First-principles data

At the r2SCAN+rVV10 level, the (0001) surface of Mg4Zn2As2Te3 (R-3m) shows a surface formation energy of 0.71 J/m^2. At the RPBE against the same mixture relaxed again level, Co11Ga (P-3m1) (compare: mixture) shows a RPBE energy relative to the mixture of competing phases of 23 meV atom⁻¹. At the r²SCAN level, TaSiAs (P4/nmm) shows a shear modulus of 110 GPa and an elastic modulus of 271 GPa. At the r²SCAN level, Os2ZnGa2 (I4/mmm) shows a D_calc of 13.96 g cm⁻³, an energy above the lowest-energy combination of other phases of 267 meV atom⁻¹, a cohesion energy of 4.59 eV atom⁻¹ and a N(EF) of 0.74 per eV per atom. At the r²SCAN level, AlF3 (Cmmm) shows a heat of formation of -3.84 eV atom⁻¹. As measured, AlF3 (hexagonal, R-3c) has a formation enthalpy of -1504.1 kJ/mol (298 K). At the r2SCAN+rVV10 level, W3Te2Se4 (Cmcm) shows a shear modulus of 34 GPa and an elastic modulus of 81 GPa. At the r2SCAN+U+rVV10 level, CsMoReO7 (Cmc21) shows a magnetic moment per atom of 0.00 Bohr magnetons per atom. According to r²SCAN, Ta3CdP2S2 (P-62m) has a shear modulus of 45 GPa and an elastic modulus of 117 GPa. At the r2SCAN+rVV10 level, AgMgPS4 (Pc) shows a D_calc of 3.23 g cm⁻³, an energy above the lowest-energy combination of other phases of 48 meV atom⁻¹ and a cohesion energy of 3.62 eV atom⁻¹. According to r²SCAN, Al16P8I13Br11 (P1) has a bulk modulus B0 of 20 GPa. At the r²SCAN level, K2Sn2S5 (C2/c) shows a heat of formation of -0.92 eV atom⁻¹. According to r²SCAN, Pr2Ti2O7(110) (Fd-3m) (remark: 4f levels left out) has an IP of 5.66 eV.